VTiCN (space group No. 160) by r²SCAN+rVV10 → average volume per atom 9.2 A^3/atom
NaIn$_{2}$GaBr$_{4}$ (space group No. 10) by r²SCAN → average electron effective mass 0.31 m_e